HSE06 run on SrCu2Sn2 intermetallic [C2/m] finished: calculated energy gap = 0.0 eV